According to rev-vdW-DF2, Zr_Pt in free-standing monolayer 1T-PtSe2 (remark: a lower bound, as the guest's own compounds aren't counted; not checked against measurements) has a neutral defect formation energy under Pt-rich conditions, with μ_Zr referenced to hcp Zr of -2.49 eV and a neutral defect formation energy under Se-rich conditions, with μ_Zr referenced to hcp Zr of -3.37 eV.
According to rev-vdW-DF2, Pb on Se's site in free-standing monolayer 2H-MoSe2 (remark: not checked against measurements) has a formation energy for q = 0, from elemental fcc Pb and solid Se of 2.54 eV.
At the rev-vdW-DF2 level, a single Cl-for-S substitution at an inner site of unsupported monolayer TiS3 (remark: depends on the cell's size; a carrier spreads over the cell; a lower bound, as the guest's own compounds aren't counted; not checked against measurements) shows a neutral defect formation energy (Ti-rich, Cl from Cl2 gas) of -1.95 eV and a neutral defect formation energy (S-rich, Cl from Cl2 gas) of -0.56 eV.
At the hybrid DFT (HSE06) level, tin substituting for tungsten next to one hydrogen adatom in free-standing monolayer 2H-WSe2 (remark: the same atoms are lower as another defect; a lower bound, as the guest's own compounds aren't counted; not checked against measurements) shows a W-rich neutral formation energy with α-Sn and H2 gas as the Sn and H sources of 4.85 eV and a Se-rich neutral formation energy with α-Sn and H2 gas as the Sn and H sources of 2.91 eV.
At the rev-vdW-DF2 level, substitutional phosphorus on the sulfur sublattice of a suspended 2H-MoS2 monolayer at 2% compressive biaxial strain (remark: a lower bound, as the guest's own compounds aren't counted; not checked against measurements) shows a neutral formation energy, Mo-rich, with P from black P of 0.73 eV and a neutral formation energy, S-rich, with P from black P of 2.05 eV.
At the r²SCAN+rVV10 level, Al substituting for W adjacent to V_S in free-standing monolayer 2H-WS2 (remark: a lower bound, as the guest's own compounds aren't counted; not checked against measurements) shows a defect formation energy in the neutral charge state, W-rich limit, bulk fcc Al as the Al reservoir of 3.59 eV and a defect formation energy in the neutral charge state, S-rich limit, bulk fcc Al as the Al reservoir of 2.32 eV.
According to r²SCAN+rVV10, Co on B's site in free-standing monolayer h-BN (remark: depends on the cell's size; a lower bound, as the guest's own compounds aren't counted; not checked against measurements) has a neutral defect formation energy under B-rich conditions, with μ_Co referenced to hcp Co of 6.38 eV and a neutral defect formation energy under N-rich conditions, with μ_Co referenced to hcp Co of 3.70 eV.
According to rev-vdW-DF2, substitutional NO on the S site in freestanding single-layer 1T-SnS2 (remark: not checked against measurements) has a formation energy when neutral (from N2 gas, O2 gas and α-S) of 0.46 eV.
According to hybrid DFT (HSE06), OH on S's site in free-standing monolayer GeS (puckered) (remark: a lower bound, as the guest's own compounds aren't counted; not checked against measurements) has an E_f(q=0) under Ge-rich conditions with O and H from O2 and H2 gas, respectively of -1.04 eV and an E_f(q=0) under S-rich conditions with O and H from O2 and H2 gas, respectively of -0.60 eV.
At the rev-vdW-DF2 level, Nb on Te's site in free-standing monolayer 2H-MoTe2 (remark: not checked against measurements) shows an E_f^0 (bcc Nb and solid Te references) of 3.27 eV.
According to rev-vdW-DF2, freestanding 1T-HfS2 monolayer with one Hf adatom (remark: depends on the cell's size; not checked against measurements) has a formation energy in the 0 charge state from hcp Hf of 1.32 eV, a formation energy at q = 0 under hafnium-rich conditions of 1.32 eV and a formation energy at q = 0 under sulfur-rich conditions of 6.04 eV.